1. As₄Sb₄TeSe₅ (space group P2/m, monoclinic): DFT (LDA) (remark: doubtful: it includes the strain energy of another functional's geometry) energy of mixing from As2Sb2Te3 and As2Sb2Se3 in the R-3m structure 14.38 meV/atom